{"compound": "Fe-Co-Mn compound FeCo4Mn", "space_group": "P3m1", "method": "DFT-PBEsol", "lowest ω_opt(Γ) (< 0 if imaginary) [cm⁻¹]": 80.11}